{"formula": "t-HfO2 (101) slab in vacuum (P42/nmc, 2 cation layers)", "case": "Miller indices refer to a 3.6 × 3.6 × 5.2 Å cell, 4 O per 45 Å² cell on each surface replaced by 2 F each", "xc": "HSE06 on r2SCAN+rVV10 geometries", "remark": "not checked against measurements; the film left that phase as it relaxed, and what it became depends on the search; the phase may yet survive in DFT; the k-mesh can miss a band edge", "ionisation energy (mean of both faces) [eV]": 11.12, "electron affinity (mean of both faces) [eV]": 3.76, "theoretical band gap (counting any surface states) [eV]": 7.36}